Calculated properties

r2SCAN meta-GGA run on beryllium silicon nitride (Pmc21) finished: magnetic moment = 0.00 μB/atom